DFT results

Ga$_{2}$HfCl$_{6}$ (space group Fm$\bar{3}$m, cubic) | r²SCAN+rVV10 | crystal density 3.81 g/cm^3 | atomization energy per atom 3.84 eV/atom
CsH (space group Pm-3m) | r²SCAN+rVV10 | crystal density 2.95 g/cm^3 | energy above the convex hull of competing phases 356 meV/atom | atomization energy per atom 1.50 eV/atom [experiment: CsH (Fm-3m): cohesive energy = 82.7 kcal/mol, or 1.79 eV per atom (298 K); CsH (rock salt, Fm-3m): density = 3.41 g/cm³ (X-ray density)]
rhombohedral BaTiO$_{3}$ (space group R3m, rhombohedral) | r²SCAN+U | crystal density 5.96 g/cm^3 | energy above the convex hull of competing phases -40 meV/atom [experiment: BaTiO3 (P4mm): density = 6.02 g/cm³ (300 K)]
RaCd$_{2}$As$_{2}$ (space group P$\bar{3}$m1, trigonal) | r²SCAN+rVV10 | crystal density 7.04 g/cm^3 | energy above the convex hull of competing phases -85 meV/atom | atomization energy per atom 2.83 eV/atom
ThRhAs (space group F$\bar{4}$3m, cubic) | r²SCAN+rVV10 | crystal density 10.05 g/cm^3 | energy above the convex hull of competing phases 153 meV/atom | atomization energy per atom 6.24 eV/atom
Cr$_{3}$O$_{2}$F$_{4}$ (space group P4$_{2}$/mnm, tetragonal) | GGA-PBE | crystal density 4.32 g/cm^3 | energy above the convex hull of competing phases 130 meV/atom | atomization energy per atom 4.75 eV/atom | electronic density of states at the Fermi level N(E$_{F}$) 0.44 per eV per atom
WMoO$_{3}$ (space group R3c, rhombohedral) | r²SCAN+U | crystal density 9.08 g/cm^3 | energy above the convex hull of competing phases 169 meV/atom
LaTa$_{2}$O$_{6}$ (space group C2/c, monoclinic) | r²SCAN | crystal density 8.06 g/cm^3 | energy above the convex hull of competing phases 100 meV/atom | atomization energy per atom 7.32 eV/atom | electronic density of states at the Fermi level N(E$_{F}$) 0.13 per eV per atom